Simulation summary

compound & symmetry & method & result \\
\hline
ZnCl2 & I-42d & a photodiode's simulation (drift-diffusion, with HSE06's gap and AMSET on r2SCAN's bands) & photodetector bandwidth 3.57 GHz; efficiency-bandwidth product 3.55 GHz; photocurrent density at saturation 440.1 A/cm²; QE at 213 nm 100 % \\
yttrium aluminum nitride (YAlN2) & Pna21 & a photodiode's simulation (drift-diffusion, with HSE06's gap and AMSET on r2SCAN's bands) & photodetector bandwidth 3.59 GHz; efficiency-bandwidth product 3.59 GHz; photocurrent density at saturation 292.5 A/cm²; QE at 248 nm 100 % \\